Calculated properties

Compound, Symmetry, Case, Theory, Remark, Result, observed
HgIn₂Se₂, #164, -, r2SCAN, -, calculated Kane energy EP of the lowest direct interband transition 3.73 eV, -
infinite-layer CaCuO₂, -, -, r2SCAN+U+rVV10, -, calculated Kane energy EP of the lowest direct interband transition 0.00 eV; calculated optical absorption edge minus bandgap 0.97 eV, -
InGaO₂, #140, -, r2SCAN, -, calculated Kane energy EP of the lowest direct interband transition 0.00 eV, -
γ-GeTe, Pnma, -, r2SCAN+rVV10, -, calculated Kane energy EP of the lowest direct interband transition 1.87 eV, -
Cu2CdGeO4, P2/m, -, r2SCAN, -, calculated Kane energy EP of the lowest direct interband transition 0.00 eV, -
monoclinic CuO, -, -, r2SCAN+U, -, calculated Kane energy EP of the lowest direct interband transition 0.01 eV; calculated optical absorption edge minus bandgap 0.86 eV; Δn(589 nm) 0.968; real refractive index (589 nm) 3.12, "size of the birefringence = 0.54 (tenorite, single crystal), refractive index = 2.63 (tenorite, at 589 nm)"
K2ReN3, Cmcm, -, r2SCAN, -, calculated Kane energy EP of the lowest direct interband transition 0.03 eV; calculated optical absorption edge minus bandgap 0.44 eV, -
Cu₂CdGeTe₂Se₂, #5, -, r2SCAN, -, calculated Kane energy EP of the lowest direct interband transition 1.93 eV, -
Li2Ca11Si4S14, P-3m1, -, r2SCAN+rVV10, -, calculated Kane energy EP of the lowest direct interband transition 1.36 eV, -
CdZnTe2, I-42d, -, r2SCAN+rVV10, -, calculated Kane energy EP of the lowest direct interband transition 13.52 eV, -
AlBO₃, #14, "gap: HSE06, wavelength: 455, thickness: 500", r2SCAN, -, calculated Kane energy EP of the lowest direct interband transition 0.00 eV, -
Ca3Y9Al18CrSiO48, P1, -, r2SCAN+U, -, calculated Kane energy EP of the lowest direct interband transition 0.01 eV; calculated optical absorption edge minus bandgap 0.06 eV; Δn(589 nm) 0.035; real refractive index (589 nm) 1.85, -
Ge5As4P25, P-1, "gap: HSE06, wavelength: 589, thickness: 500", r2SCAN+rVV10, -, calculated Kane energy EP of the lowest direct interband transition 0.99 eV, -
Ta₂V₄O₉, #60, -, r2SCAN+U, -, calculated Kane energy EP of the lowest direct interband transition 0.11 eV; calculated optical absorption edge minus bandgap 0.08 eV; Δn(589 nm) 0.371; real refractive index (589 nm) 2.89, -
LaDyTi2O5S2, I4mm, "gap: HSE06, wavelength: 589, thickness: 500", r2SCAN, 4f levels left out, calculated Kane energy EP of the lowest direct interband transition 0.01 eV, -
TlI₃, #165, "gap: HSE06, wavelength: 589, thickness: 500", r2SCAN, -, calculated Kane energy EP of the lowest direct interband transition 0.04 eV, -